Computed values

HSE06 on r²SCAN+rVV10 geometries run on polar orthorhombic (space group No. 29) ZrO2 co-substituted with Y (3.12% of cation sites) and Gd (3.12% of cation sites) plus compensating O-site vacancies (1.56% of O sites), cell relaxed to zero stress, single Zr30YGdO63 SQS, all units switched together via the tetragonal structure (remark: not checked against measurements) finished: switching barrier = 32.3 meV per formula unit
r²SCAN+rVV10 run on (010)-oriented freestanding β-Ga2O3 (C2/m) film 10 cation layers thick, planes indexed in a 12.2 Å × 3.0 Å × 5.8 Å cell, no surface passivation, after in-plane cell relaxation, using pre-relaxation areas (remark: not checked against measurements) finished: mean bond length of O bound to 2 cations (at the surface) = 1.83 Å, mean Bader charge of O bound to 2 cations (at the surface) = -1.19 e, mean bond length of O bound to 3 cations (at the surface) = 1.92 Å, mean Bader charge of O bound to 3 cations (at the surface) = -1.27 e
TASK run on near-interface Mo vacancy in the amorphous HfO2/monolayer MoS2 stack, 3.1 Å into the 2D MoS2 monolayer from interface 2, 6 S nearest neighbours (remark: one site in one model; one charge is only metastable; the carrier is trapped on other atoms nearby; not converged with the cell's size; the same calculation in HSE06 missed its lab check) finished: transition level above valence band of monolayer MoS2 (-2/-3) = 2.16 eV
r²SCAN+rVV10 run on hydrogen-free a-SiOC containing 9 at.% carbon (Si42C10O64 cell), reaction Si-C + H2S → Si-SH + H-C of one molecule with one Si-C bond, one site selected for low TS energy, d(Si–C) = 2.05 Å, attacked Si with 2 O and 2 C neighbors, leaving C with 4 Si, ∠Si–C–Si = 100°, 101°, 113° from the attacked bond (remark: not checked against measurements; the glass is a bond-switching model) finished: energy of the molecule beside the bond before it reacts (relative to the free gas and the empty glass) = -0.46 eV
r²SCAN on r²SCAN+rVV10 geometries run on pristine molybdenum (110) substrate, surface Mo atom (bonded to H and 10 Mo; level with the adsorbate-free surface's top heavy atom; one of 2 alike) beside the adsorbed product of the step AlHMe2 → AlMe2* + H*, θ = 0.89 nm⁻² (remark: the product may have lower forms) finished: Bader charge of Mo (ground state) = 0.08 e, Bader charge of Mo (with the core hole, counting its charge) = -0.36 e, range of the initial-state Mo 3d5/2 shifts over the like atoms (highest less lowest) = 0.11 eV
r²SCAN+rVV10 run on zinc-blende ZnS(110), with one H2S for each top Zn, a third of them split into SH and H, N atom (in NH4, which has no bond to the surface; bonded to 4 H; donating 3 H bonds to S) of reacted NH3 (turned into NH4 (with H from the slab, with no bond to the surface)), coverage 0.82 per nm² (remark: the surface is metastable, as it has a lower form; other products may be lower) finished: shortest bond length N-H = 1.01 Å, longest bond length N-H = 1.06 Å, shortest hydrogen-bond length from H to its acceptor (donated to S) = 2.08 Å, height above the adsorbate-free surface's top heavy atom = 1.0 Å
RPBE run on Br at the Cu(111)/bcc Ta(110) coincidence interface, Γ = 1/0.78 atoms/nm², 14:10 interface supercell, twisted by 10.2°, Ta lattice strained 3.1% and -2.7% (remark: not checked against measurements; an idealized interface, with no sites tried inside the Ta) finished: segregation energy from a substitutional site in bulk Cu (negative if bound) (most stable site) = -0.79 eV
r2SCAN meta-GGA run on HfZrO4 (P21), interstitial Pd, an ordered alloy finished: distance from the Pd atom to its nearest neighbour, O (charge +4) = 1.95 Å, distance from the Pd atom to its nearest neighbour, O (charge +3) = 1.95 Å, distance from the Pd atom to its nearest neighbour, O (charge +1) = 2.04 Å, distance from the Pd atom to its nearest neighbour, O (charge 0) = 2.14 Å, distance from the Pd atom to its nearest neighbour, O (charge -2) = 2.39 Å, distance from the Pd atom to its nearest neighbour, Zr (charge -3) = 2.37 Å
transition-state theory on HSE06-D3(BJ)//r²SCAN+rVV10 with a CCSD(T) cluster correction run on α-cristobalite SiO2(101) with 4.9 single silanols per nm², reaction O-SnBr3* + H2O → O-SnBr2(OH)* + HBr (co-reactant's ligand exchange; following O-H* + SnBr4 → O-SnBr3* + HBr; the grafted Sn is bonded to one O of the surface), 1.63 nm² cell (remark: r2SCAN+rVV10 missed its lab check on barriers; the products lie above the transition state) finished: log10 of the rate of crossing the barrier in s⁻¹ (from the gas at 1 Torr, per free site, 100 °C) = -3.7, log10 of the rate of crossing the barrier in s⁻¹ (from the gas at 1 Torr, per free site, 200 °C) = -2.9, log10 of the rate of crossing the barrier in s⁻¹ (from the gas at 1 Torr, per free site, 300 °C) = -2.3, log10 of the rate of crossing the barrier in s⁻¹ (from the gas at 1 Torr, per free site, 400 °C) = -1.9, log10 of the rate constant of crossing the barrier in s⁻¹ (from the adsorbed state, 100 °C) = -2.8, log10 of the rate constant of crossing the barrier in s⁻¹ (from the adsorbed state, 200 °C) = 0.3
LAK on r²SCAN geometries run on a-GaZnO (Ga:Zn = 5:1), Ga atom (bonded to 6 O; 3.33 Å from the defect) at an O vacancy holding two H (charge 0; as two H on metals; the missing O was bonded to 3 Ga; nearest metals Ga at 1.7 Å, Ga at 1.9 Å, Ga at 2.0 Å, Ga at 3.2 Å and Zn at 3.2 Å) (remark: such values missed their lab check; a learned potential made the glass; includes a lasting rearrangement of the glass) finished: quadrupole coupling C_Q of ⁷¹Ga = 22.5 MHz
r²SCAN on HSE06 geometries run on zinc-blende GaAs (F-43m), Ga on As's site next to interstitial H, charge 0, spin 1/2, about Cs symmetry, nucleus: Ga with 1 H at 1.69 Å and 3 Ga at 2.37 to 2.57 Å, part of the defect and with the most spin (remark: the isotropic part lacks core polarization; in a test radical the isotropic part was over 25% off the all-electron value) finished: isotropic ⁶⁹Ga hyperfine coupling a = -86.0 MHz, axial ⁶⁹Ga hyperfine coupling b (A∥ = a + 2b) = 74.9 MHz
DFT (PBEsol) run on antipolar orthorhombic (Pbca) HfO2 co-doped with 6.25 cat.% La and 6.25 cat.% Nb, coherent with the (001) plane of the polar phase at 0% biaxial strain, in its own most stable orientation, one SQS supercell (Hf28La2Nb2O64) (remark: not checked against measurements) finished: shortest edge of the pseudocubic cell = 5.031 Å, middle edge of the pseudocubic cell = 5.056 Å, longest edge of the pseudocubic cell = 5.252 Å
r²SCAN+rVV10 run on Si4O5N2 glass, reaction Si-N + HBr → Si-Br + H-N of one molecule with one Si-N bond, one representative scissile bond of 1.73 Å making angles of 107° and 129° at N, first shells: 2 O and 2 N around the attacked Si, 3 Si around the leaving N (remark: this method missed its lab check on reaction energies; a learned potential made the glass; the attacked bond doesn't fully break) finished: free energy of reaction (each gas at 1 bar, 25 °C) = 2.02 eV, free energy of reaction (each gas at 1 bar, 400 °C) = 2.63 eV, free energy of reaction (each gas at 1 bar, 900 °C) = 3.42 eV
HSE06 hybrid DFT run on GaN (gallium nitride), lithium–scandium complex (Li_Ga–Sc_Ga), total magnetic moment 1 μB for q = -1 and 0 μB for q = -2 (remark: such barriers missed their lab check, and real ones can be far lower) finished: classical capture barrier from the configuration-coordinate curves (electron capture at charge -1) = 0.52 eV, Marcus capture barrier (electron capture at charge -1) = 0.76 eV, Marcus capture barrier (hole capture at charge -2) = 0.08 eV
r²SCAN molecular dynamics run on hydroxylated anatase TiO2(001), with 4.7 terminal OH per nm², recoil ejection of Ti(OH) from the surface, centre-of-mass kick of 16.73 eV on Ti(OH) along the outward normal, anchored by 4 Ti-O bonds, Ti 2.25 Å under the highest atom, 1.28 nm² cell, 0 K, one trajectory, fragment defined as the kicked atoms plus attached ligands, excluding any that came off finished: magnetic moment within the departing fragment's atomic spheres (at 7.63 fs) = 0.00 μB, magnetic moment within the departing fragment's atomic spheres (at 15.18 fs) = 0.00 μB, magnetic moment within the departing fragment's atomic spheres (at 24.36 fs) = 0.00 μB, magnetic moment within the departing fragment's atomic spheres (at 34.78 fs) = 0.00 μB, magnetic moment within the departing fragment's atomic spheres (at 48.9 fs) = 0.00 μB, magnetic moment within the departing fragment's atomic spheres (at 67.44 fs) = 0.00 μB
LDA on rescaled PBEsol geometries run on Cu (Fm-3m, cubic), cobalt impurity atom on the (111) facet, unreconstructed vicinal (557), A-type steps, 12.4 Å terraces, Co substituting for a mid-terrace surface Cu atom, one per 7.6 Å of step length finished: magnetic moment of Co = 1.0 μB